Computed values

1. Ir32In15B32P (C2/m, monoclinic), (2 0 -1) surface: DFT-r2SCAN surface formation energy 1.64 J m-2
2. iron vanadium sulfide (FeV2S4) (C2/m, monoclinic): DFT-r2SCAN ΔEf -1.04 eV per atom
3. zinc beryllium tin telluride (Zn15Be16SnTe32) (I-4m2, tetragonal): DFT-HSE06 theoretical band gap including spin-orbit coupling 1.54 eV, ρ_calc 5.33 g cm⁻³, energy relative to competing phases 53 meV per atom
4. calcium rhodium oxide (CaRh2O4) (Pnma, orthorhombic): r2SCAN+U, scaled to measurement Mn²⁺ emission energy (r2SCAN+U) 2.30 eV